First-principles data

At the HSE level, Sr$_{3}$Pd$_{2}$Ge$_{4}$ in C2/m (remark: doubtful: it includes the strain energy of another functional's geometry) shows a formation enthalpy of -0.74 eV atom⁻¹.
At the GGA-PBEsol level, Na$_{6}$CrFeSi$_{2}$C$_{2}$O$_{14}$ in Pm (remark: not the ground state) shows a formation enthalpy of -2.01 eV atom⁻¹.
At the MACE-MPA-0+D3(BJ) (machine-learned potential) level, Ba$_{3}$Sc$_{4}$O$_{9}$ in R-3m shows a formation enthalpy of -3.45 eV atom⁻¹.
According to r²SCAN, Zr$_{3}$InB in Pm-3m has a formation enthalpy of -0.52 eV atom⁻¹.
According to MACE-MPA-0 (machine-learned potential), SnTe in P63/mmc has a formation enthalpy of -0.28 eV atom⁻¹. In the lab, SnTe (Fm-3m) shows a formation enthalpy of -59.4 kJ/mol.
At the WC level, Ti3Fe5RuSi2Ge in Cm (remark: doubtful: it includes the strain energy of another functional's geometry) shows a formation enthalpy of -0.68 eV atom⁻¹.
According to GGA-PBEsol, Zn$_{5}$SeTe$_{4}$ in I-4m2 has a formation enthalpy of -0.44 eV atom⁻¹.
At the DFT-LDA level, CdHg$_{2}$Te$_{3}$ in F222 (remark: doubtful: it includes the strain energy of another functional's geometry) shows a formation enthalpy of -0.07 eV atom⁻¹.